Calculated properties

| crystal | symmetry | system | method | remark | defect formation enthalpy ΔHf [eV] |
|---|---|---|---|---|---|
| Sn5GeSi4 | Cm | neutral Ge interstitial, 30-atom cell, from the pure elements | r2SCAN | doubtful: it includes the strain energy of another functional's geometry | 3.2 |
| Hf2TiNiSi8 | Pm | neutral native Hf interstitial (Hf_i), supercell size: 24 atoms, reference: pure elements | LAK | doubtful: it includes the strain energy of another functional's geometry | 3.4 |
| Hf4CN2 | Cmme | neutral Hf vacancy defect (v_Hf) (next to 4 N), supercell size: 28 atoms, reference: pure elements | r2SCAN | doubtful: it includes the strain energy of another functional's geometry | 2.3 |
| ordered GaTe0.5Se0.5 | P-6m2 | neutral Ga vacancy defect (v_Ga) (next to 1 Ga and 3 Se), supercell size: 32 atoms, reference: pure elements | vdW-DF2 | doubtful: it includes the strain energy of another functional's geometry | 1.9 |
| rhombohedral BiFeO3 | R3c | neutral Bi vacancy, 30-atom cell, from the pure elements | AM05 | doubtful: it includes the strain energy of another functional's geometry | 3.7 |
| InGa2AlP4 | P-4m2 | neutral Al-on-In antisite, 32-atom cell, from the pure elements | PBEsol | - | -0.8 |
| Ge5C | I-4m2 | neutral Ge vacancy (site 1 of 3), 30-atom cell, Ge-rich | SevenNet-l3i5 (machine-learned potential) | - | 0.1 |
| ordered W0.5Mo0.5N | P63/mmc | neutral Mo vacancy defect (v_Mo), supercell size: 32 atoms, reference: pure elements | PBEsol | - | 0.7 |
| Al3AsP2 | P3m1 | neutral Al-on-P antisite defect (Al_P) (site 2 of 2), supercell size: 24 atoms, reference: pure elements | PBEsol | doubtful | 3.9 |
| ScGe2SbTe5 | P3m1 | neutral H interstitial, 36-atom cell, from the pure elements | LDA | doubtful: it includes the strain energy of another functional's geometry | 0.9 |
| Si4C3Ge | P-4m2 | neutral Ge vacancy defect (v_Ge), supercell size: 32 atoms, reference: pure elements | PET-OMat-S (machine-learned potential) | - | -2.3 |
| MgTe | F-43m | neutral Li interstitial, 32-atom cell, Mg-rich | PET-OMat-S (machine-learned potential) | - | -0.3 |
| Zr2CN | Pmmm | neutral C vacancy defect (v_C), +3% biaxial strain in the (100) plane (cubic {110}), 32-atom supercell, referenced to the pure elements | PET-OMAD-S (machine-learned potential) | - | 1.4 |
| InGaAsSb | R3m | neutral native Sb interstitial (Sb_i), supercell size: 28 atoms, reference: pure elements | LDA | doubtful: it includes the strain energy of another functional's geometry | 1.2 |
| SnGe4Se2Te3 | Cm | neutral Te vacancy defect (v_Te) (site 1 of 3), supercell size: 30 atoms, reference: pure elements | r2SCAN | - | 2.4 |
| KMgAs | Pmmn | neutral K vacancy, under -3% of biaxial strain in the (100) plane (on the ordered crystal's own axes), 24-atom cell, from the pure elements | PBE | - | 1.7 |
| CoAg | R-3m | neutral Co vacancy defect (v_Co), in the cobalt-rich limit, using a cell of 32 atoms | SevenNet-0 (machine-learned potential) | - | 0.2 |
| PdAu | R-3m | neutral Pd-on-Au antisite defect (Pd_Au), in the gold-rich limit, using a cell of 32 atoms | r2SCAN+rVV10 | doubtful: it includes the strain energy of another functional's geometry | 0.3 |
| NaCl-type ScC | - | neutral interstitial H (H_i), in the scandium-rich limit, using a cell of 54 atoms | LDA | doubtful: it includes the strain energy of another functional's geometry | -1.1 |
| Sn2S2TeSe | P3m1 | neutral Sn-on-Te antisite defect (Sn_Te) (site 2 of 2), supercell size: 36 atoms, reference: pure elements | LDA | doubtful: it includes the strain energy of another functional's geometry | -0.1 |
| Li4NF | I41/a | neutral F interstitial, 24-atom cell, from the pure elements | PBE+D3(BJ) | doubtful: it includes the strain energy of another functional's geometry | -3.5 |
| RuCoPd2Si8 | P2/m | neutral Co-on-Pd antisite defect (Co_Pd) (site 1 of 2), supercell size: 24 atoms, reference: pure elements | PET-OMat-S (machine-learned potential) | doubtful: it relaxed to a cell whose proportions differ from the given one's by over 8% | 0.0 |
| GeSiN2O | Cm | neutral Ge vacancy, 30-atom cell, from the pure elements | PBE | doubtful: it includes the strain energy of another functional's geometry | 9.5 |
| ScAgGe | P31m | neutral Ag-on-Ge antisite (next to 3 Ag and 6 Sc), 27-atom cell, from the pure elements | rev-vdW-DF2 | doubtful: it includes the strain energy of another functional's geometry | 2.0 |